Calculated properties

Formula & Symmetry & Method & Calculated energy gap [eV] \\
\hline
Mn6Rh5Pd & Cmmm & HSE06 & 0.00 \\